r²SCAN gives interstitial argon (Ar_i) in MgZn3Se4 (#215) (chemically ordered alloy) a distance from the Ar atom to its nearest neighbour, Mg (charge 0) of 2.46 Å.